Calculated properties

Crystal  System  Theory  Remark  Result
amorphous mixed oxide of indium, gallium and zinc in the atomic proportions 2:2:1  O atom (bonded to 2 In and 1 Ga at 1.86 to 2.20 Å), pristine, quenched model 7  DFT (r2SCAN)  such values missed their lab check; a learned potential made the glass  ¹⁷O quadrupolar coupling constant C_Q 5.05 MHz; EFG asymmetry parameter η 0.62
amorphous InGaZnO4  O atom (bonded to 1 In, 1 Ga and 2 Zn; 2.71 Å from the defect) at interstitial H (charge -1; as H on metal; nearest metals Zn at 1.7 Å, In at 1.9 Å, Zn at 2.7 Å, In at 2.9 Å and Ga at 3.3 Å)  DFT (r2SCAN)  such values missed their lab check; a learned potential made the glass; usually not the lowest form at this charge; includes a lasting rearrangement of the glass  ¹⁷O quadrupolar coupling constant C_Q 2.31 MHz; EFG asymmetry parameter η 0.72
amorphous mixed oxide of indium, gallium and zinc in the atomic proportions 4:2:3  O atom (bonded to 1 In and 3 Zn; 3.26 Å from the defect) at interstitial H (charge +1; as a hydroxyl; nearest metals Zn at 2.5 Å, Zn at 2.5 Å, In at 2.5 Å, Ga at 2.8 Å and Ga at 2.8 Å)  LAK on r2SCAN geometries  such values missed their lab check; a learned potential made the glass  ¹⁷O quadrupolar coupling constant C_Q -3.26 MHz
amorphous mixed oxide of indium, gallium and zinc in the atomic proportions 4:1:1  O atom (bonded to 2 In and 1 Zn; 3.89 Å from the defect) at interstitial H (charge -1; as a hydroxyl; nearest metals In at 2.4 Å, Zn at 2.6 Å, In at 2.8 Å, In at 2.8 Å and In at 3.1 Å)  DFT (r2SCAN)  such values missed their lab check; a learned potential made the glass; metals trap two of the electrons, and in HSE06 such forms are almost never as stable as charge +1; includes a lasting rearrangement of the glass  ¹⁷O quadrupolar coupling constant C_Q 4.42 MHz; EFG asymmetry parameter η 0.24
amorphous In-Ga oxide (In:Ga = 3:1)  O atom (bonded to 4 In; 3.67 Å from the defect) at an O vacancy holding one H (charge +1; as H on metal; the missing O was bonded to 3 In and 1 Ga; nearest metals In at 2.0 Å, In at 2.2 Å, In at 2.3 Å, Ga at 2.9 Å and In at 3.7 Å)  HSE06 on r2SCAN geometries  such values missed their lab check; a learned potential made the glass; the sign means little, as η is near 1  ¹⁷O quadrupolar coupling constant C_Q -1.83 MHz
amorphous mixed oxide of indium, gallium and zinc in the atomic proportions 3:1:1  O atom (bonded to 1 In, 1 Ga and 1 Zn; 3.99 Å from the defect) at interstitial H (charge -1; as a hydroxyl; nearest metals Zn at 2.3 Å, Zn at 2.4 Å, Ga at 2.5 Å, Ga at 2.6 Å and In at 2.6 Å)  DFT (r2SCAN)  such values missed their lab check; a learned potential made the glass; it may ionize in a larger cell; metals trap two of the electrons, and in HSE06 such forms are almost never as stable as charge +1  ¹⁷O quadrupolar coupling constant C_Q 5.06 MHz; EFG asymmetry parameter η 0.59
non-crystalline Ga<sub>2</sub>O<sub>3</sub>  O atom (bonded to 3 Ga; to 4 Ga without the defect; 3.82 Å from the defect) at an O vacancy holding one H (charge +1; as H on metal; the missing O was bonded to 3 Ga; nearest metals Ga at 1.8 Å, Ga at 1.8 Å, Ga at 2.6 Å, Ga at 3.1 Å and Ga at 3.4 Å)  LAK on r2SCAN geometries  such values missed their lab check; a learned potential made the glass  ¹⁷O quadrupolar coupling constant C_Q -3.04 MHz
amorphous mixed oxide of indium, gallium and zinc in the atomic proportions 1:2:1  O atom (bonded to 1 In and 2 Ga; 1.79 Å from the defect) at an O vacancy (charge +2; the missing O was bonded to 1 In and 2 Ga; nearest metals In at 1.8 Å, Ga at 1.9 Å, Ga at 2.2 Å, Ga at 3.5 Å and Zn at 3.7 Å)  HSE06 on r2SCAN geometries  such values missed their lab check; a learned potential made the glass; includes a lasting rearrangement of the glass  ¹⁷O quadrupolar coupling constant C_Q 5.74 MHz